Simulation summary

- Li2O(001) (P42/mnm), 4.6 Å thick film: optB88-vdW (remark: doubtful: it includes the strain energy of another functional's geometry) surface formation energy 1.44 J/m^2
- Bi2STeI2, neutral Bi monovacancy (V_Bi) (next to 3 I, 2 S and 1 Te) in a sheet, 36-atom supercell: HISS calculated largest energy gap near the Fermi level 1.379 eV, calculated occupied-unoccupied gap 1.379 eV, net spin magnetic moment per cell 1 Bohr magnetons, maximum spin magnetic moment on a single atom 0.360 Bohr magnetons
- InCuAu (I4mm): optB88-vdW cell volume per atom 17.9 Å³/atom
- Rh6MnNb (P4/mmm), neutral Rh-on-Mn antisite (Rh_Mn), 32-atom supercell: PBEsol+DMFT largest local d moment surviving at long times in the paramagnet 3.785 Bohr magnetons, largest instantaneous d-shell magnetic moment 3.924 Bohr magnetons